DFT results

formula & space group & method & energy above hull [meV/atom] & cohesive energy [eV/atom] & density [g/cm³] & formation energy with spin-orbit coupling [eV/atom] \\
\hline
calcium lead iodide (Ca2PbI6) & R-3m, No. 166 & r²SCAN+rVV10 & 1 & 3.28 & 4.72 & -1.434 \\